Compound; Space group; Method; V/N [Å³/atom]
Re₃TcC₂; P6₃/mmc; r2SCAN; 11.4
ZrGe; Cmcm; r2SCAN; 18.8